Formula & Space group & Method & Calculated minimum vertical gap between the valence and conduction bands [eV] \\
\hline
Rb3AsSe16 & Fd-3 & r2SCAN+rVV10 & 1.27 \\